## Bi2CoTi4 [No. 140]
r2SCAN meta-GGA results
volume: 19.3 Å³/atom

## body-centered cubic trisilver phosphate
mBJ results
calculated excess of the least direct gap over the band gap in mBJ: 0.12 eV

## MnLuN2 [No. 122]
r2SCAN meta-GGA results
net moment: 0.00 μB/atom

## CuRbBr3 [No. 221]
r2SCAN+rVV10 results
bulk modulus: 39 GPa